First-principles data

## gaseous Al(OMe)3, name: trimethoxoaluminium
PBE0-D3(BJ)//ωB97X-D3(BJ) results
remark: not checked against measurements; the ion is at best metastable
adiabatic electron affinity Eea: 0.22 eV
negative-ion vertical detachment energy: 1.29 eV

## diamond cubic silicon, defect pair of a substitutional Au impurity and a substitutional B impurity, charge 0, spin 1, about C1 symmetry
DD-PBE0 on HSE06 geometries results
remark: the ground state is unsure
sum of Au atomic spin populations: 0.29 electrons
sum of B atomic spin populations: 0.29 electrons
sum of Si atomic spin populations: 1.41 electrons

## perovskite-type SrZrO3, (111) film at +2% biaxial strain, space group P21/c, pseudocubic axes a ≤ b ≤ c, single domain at 0 K and fixed strain
r2SCAN+rVV10 with PBEsol's Born charges and ε∞ results
remark: not checked against measurements
average static permittivity ⟨εs⟩: 39.7
static relative permittivity along the film normal: 35.2
static dielectric constant ε0 in the a direction: 38.0
static permittivity εb: 38.0
static dielectric tensor component εcc: 43.2

## graphene-supported Pd_2 cluster, lowest form found, unreacted with the surface
r2SCAN+rVV10 results
remark: this method missed its lab check; this method wrongly makes the bulk metal magnetic
formation energy per metal atom (reference: bulk metal): 2.62 eV

## reaction Ni(Me-amd)* → Ni* + Me-amd* on Al/Ni-terminated NiAl(110), Me-amd: N,N'-dimethylacetamidinate
harmonic transition-state theory on rev-vdW-DF2 results
remark: this method missed its lab check on barriers; the saddle has no imaginary mode on a rigid slab
log₁₀ of the forward rate constant kf (s⁻¹) at 200 °C: 7.7
log₁₀ of the forward rate constant kf (s⁻¹) at 300 °C: 8.4
log₁₀ of the forward rate constant kf (s⁻¹) at 400 °C: 9.0
log10 of the backward rate constant in site⁻¹ s⁻¹ at 300 °C and unit coverages: 10.2

## magnesium oxide (space group Fm-3m, no. 225), C atom occupying a Mg lattice site, charge +2, C relaxed off the site, no free-carrier scattering, 1e20 defects/cm³
r2SCAN + T-matrix and Boltzmann transport results
remark: this method missed its lab check on dopants that give free carriers; the defect's scattering is probably a little low
κL reduction at 300 K: 33 %
additional thermal resistivity at 300 K: 9.3 m K/kW

## interstitial H near the interface of amorphous ZrO2 on amorphous Al2O3, 2.2 Å into the amorphous Al2O3 from interface 1, bonded to 1 O at charge +1, bonded to 1 Al at charge -1
HISS results
remark: one site in one model; shallow levels aren't counted
stable charge state at the VBM of amorphous ZrO2: 1 e
defect charge state with the Fermi level at the conduction band edge of amorphous ZrO2: -1 e

## non-crystalline Al2O3 with 7.2 surface OH groups per square nanometer, tetrakis(dimethylamido)hafnium adsorbed on a full inhibitor layer of (dimethylamino)trimethylsilane (bound by SiMe3(NMe2) + H* → SiC3H9* + C2H7N; 2.7 per nm²), 1.11 nm² cell, gas at 10 Pa
transition-state theory on r2SCAN+rVV10 results
remark: not checked against measurements; one patch of a glass that a learned potential made; the slab has a lower form; with estimated vibrations
log10 of the equilibrium fractional coverage by the intact molecule at 250 °C, ignoring reactions: -8.4

## a-InGaZnO4 obtained at a quenching rate of 270 K ps⁻¹, O atom (neighbours Ga at 1.84 Å (which has 4 O), Zn at 2.01 Å (4 O), Zn at 2.08 Å (4 O), Zn at 2.10 Å (4 O); 2.9 Å from the defect) at interstitial H (charge -1; as H on metal; nearest metals Zn at 1.6 Å, In at 1.9 Å, Zn at 2.9 Å, In at 3.1 Å and Ga at 3.2 Å)
DFT (r2SCAN) results
remark: not checked against measurements; a learned potential made the glass; usually not the lowest form at this charge; without the cell's charged background, about 0.2 eV higher per unit of positive charge; with the core hole its sign may differ
initial-state O 1s core-level binding energy shift relative to the O average in the defect-free film: 0.28 eV
initial-state O 1s core-level binding energy shift relative to the same atom in the defect-free structure: 0.43 eV

## an adlayer of N(CH3)2 on N/Ti-terminated TiN(100), 1.07 nm² cell
rev-vdW-DF2 results
remark: not checked against measurements; a forced packing, past saturation
mean energy of formation per adspecies at a surface density of 6.5 nm⁻², relative to CH4(g), NH3(g) and H2(g): 1.97 eV

## hydroxylated monoclinic HfO2(-111) with terminal OH, bridging OH and H2O densities of 2.3, 2.3 and 2.3 nm⁻², respectively, etch step *Hf + *OH + HF(g) + HF(g) → *Hf-F + HF(g) + H2O(g) (HF turning OH into H2O, with a second HF as the proton's relay), 1.31 nm² cell
RPBE//r2SCAN+rVV10 results
remark: not checked against measurements; a better way to the gas may need less; the product is barely a minimum
energy change on desorption of both gaseous products: 1.00 eV

## Ga-Zn-O in the amorphous phase (Ga:Zn at. ratio 1:5), Zn atom (bonded to 4 O at 1.90 to 2.04 Å), defect-free, quenched sample 1
DFT (r2SCAN) results
remark: such values missed their lab check; a learned potential made the glass
⁶⁷Zn quadrupole coupling C_Q (eQV_zz/h): -18.9 MHz
EFG asymmetry parameter η: 0.10

## non-crystalline SiO2 with 4.1 surface OH groups per square nanometer, reaction [C5H13O2Si]* + Ru(chd)(CO)3 → [C5H13O2Si]Ru(chd)(CO)2* + CO (Ru(chd)(CO)3 = tricarbonyl(1,3-cyclohexadiene)ruthenium) at a full inhibitor layer of trimethoxy(propyl)silane (bound by Si(nPr)(OMe)3 + H* → SiC5H13O2* + CH4O; 2.8 per nm²), less one molecule per cell,, 1.45 nm² cell, gas at 10 Pa
transition-state theory on r2SCAN+rVV10 results
remark: not checked against measurements; an unconfirmed saddle; one patch of a glass that a learned potential made; the separated products may be too high; the slab has a lower form; with estimated vibrations
log10 of net reaction events per site per second at 150 °C, disregarding competing reactions: -16.1
log10 of net reaction events per site per second at 250 °C, disregarding competing reactions: -13.4
log10 of net reaction events per site per second at 350 °C, disregarding competing reactions: -11.5

## zinc blende ZnSe (space group F-43m, no. 216), Ag atom occupying a Zn lattice site, in the growth that favours it most, with chemical potentials relative to the elements of -0.18 eV for Ag and -1.66 eV for Zn
r2SCAN with HSE06 band edges + a polaron self-interaction correction results
remark: not checked against measurements
ΔEf(q = 0) with the Fermi energy at the VBM: 0.77 eV

## Hf in place of one Pt atom in the top plane of the Pt(111) surface
RPBE on rescaled rev-vdW-DF2 geometries results
remark: the same calculation in rev-vdW-DF2 missed its lab check on pure metals
substitution energy E_sub (Hf on the Pt site, elemental solid reference states): -3.74 eV
E_segr from a like site at 4.6 Å depth to this site (negative if exothermic): 0.76 eV

## CaCdSn (space group P-62m, no. 189), r2SCAN structure
PBEsol + Boltzmann transport with a constant mean free path results
remark: not checked against measurements
[ρ(B) − ρ(0)]/ρ(0) (orbital, B ⊥ J, mean of three axes, Bλ = 100 T nm): 2.3 %
[ρ(B) − ρ(0)]/ρ(0) (orbital, B ⊥ J, mean of three axes, Bλ = 1000 T nm): 98 %
orbital Δρ/ρ (B ∥ I, three-axis average, Bℓ = 100 T nm): 0.74 %
orbital Δρ/ρ (B ∥ I, three-axis average, Bℓ = 1000 T nm): 15 %